formula  space group  method  electron effective mass [m_e]
Hg2WO4  C2/c  r2SCAN+D4  0.60